Simulation summary

The Sc-Na pair (Sc_{Ti}–Na_{Sr}) in tetragonal SrTiO3 (I4/mcm) (q = -1, S = 1/2, approximately C1 symmetry) was studied in PBEsol on HSE06 geometries (remark: this charge is never the stable one; some of the distortion may be the host's own), where its combined contribution of all sodium atoms to the net spin magnetisation equals 0.00 electrons, its combined contribution of all oxygen atoms to the net spin magnetisation equals 1.08 electrons, its combined contribution of all scandium atoms to the net spin magnetisation equals 0.00 electrons, its combined contribution of all strontium atoms to the net spin magnetisation equals -0.01 electrons and its combined contribution of all titanium atoms to the net spin magnetisation equals -0.07 electrons.
Rh2Si (Pnma) (Co2Si prototype, b < a < c setting, [001] tensile loading, other stresses relaxed to zero) was studied in DFT (r2SCAN), where its interatomic distance of the most elongated Rh-Si neighbor pair at 0% strain in tension equals 2.471 Å, its interatomic distance of the most elongated Rh-Si neighbor pair at 1% strain in tension equals 2.493 Å, its interatomic distance of the most elongated Rh-Si neighbor pair at 2.5% strain in tension equals 2.526 Å, its interatomic distance of the most elongated Rh-Si neighbor pair at 5% strain in tension equals 2.587 Å, its interatomic distance of the most elongated Rh-Si neighbor pair at 7.5% strain in tension equals 2.661 Å and its interatomic distance of the most elongated Rh-Si neighbor pair at 10% strain in tension equals 2.761 Å.